{"formula": "reactant complex of the gas-phase ligand exchange SiH2(CH2CH3)(N(CH3)2) + Zn(C2H5)2 → SiH(CH2CH3)2(N(CH3)2) + ZnH(C2H5)", "case": "multiplicity: singlet", "xc": "ωB97X-D3(BJ)", "Zn-H internuclear distance for the bond formed in going from reactants to products [Å]": 3.17, "Mayer bond order for the zinc–hydrogen bond established in the course of the reaction": 0.00}